DFT results

At the PET-OMAD-S (machine-learned potential) level, Zn2HgBiI3 (Pm) (remark: doubtful: it relaxed to a cell whose proportions differ from the given one's by over 8%; without LO-TO splitting) shows a maximum zone-center phonon frequency (no LO-TO splitting) of 199 cm^-1.
At the PBEsol level, Pt<sub>2</sub>SiSnTi<sub>2</sub> (P-4m2) (remark: without LO-TO splitting) shows a maximum zone-center phonon frequency (no LO-TO splitting) of 324 cm^-1.
According to PET-OMat-S+D3(BJ) (machine-learned potential), scandium tantalate (ScTaO<sub>4</sub>) (C2/c) ((001) biaxial strain, ε<sub>∥</sub> = -3.6%, ε<sub>⊥</sub> = 0) (remark: without LO-TO splitting) has a maximum zone-center phonon frequency (no LO-TO splitting) of 856 cm^-1.
According to PET-MAD-S 1.6 (machine-learned potential), GeSi<sub>6</sub>Sn<sub>5</sub> (P3m1) (remark: without LO-TO splitting) has a maximum zone-center phonon frequency (no LO-TO splitting) of 462 cm^-1.